Calculated properties

Compound; Symmetry; Case; expt.; Theory; Remark; Result
diamond-cubic germanium; -; Bi-vacancy complex, net spin 1 μB at charge -2 and 0 μB at charge -3; -; HISS; this method missed its lab check; "transition level above valence band (-2/-3) 0.74 eV; transition level below conduction band (-2/-3) 0.32 eV"
4H-carborundum; P6_3mc, #186; substitutional Sc on the Si site, on the 2a site with 4 C neighbours at a mean 1.88 Å; SiC (6H, P63mc): defect level above the valence band = 0.24 eV (for Sc, acceptor), defect level above the valence band = 0.55 eV (for Sc, acceptor, thermal ionisation energy, one of two values, Hall or admittance spectroscopy); r²SCAN with HSE06 band edges + a polaron self-interaction correction; "less sure for a partly filled d or f shell; the host's gap may be too narrow; this method missed its lab check"; "transition level above valence band (0/-1) 0.60 eV; transition level below conduction band (0/-1) 2.54 eV"